HSE06 gives ZnHgSi$_2$P$_4$ (#82) (remark: doubtful) an electron band mass of 0.33 m0.
PBEsol gives K$_4$InBrCl$_4$ (#8) (+2.4% isotropic strain within the (001) plane) (remark: doubtful) an electron band mass of 0.65 m0.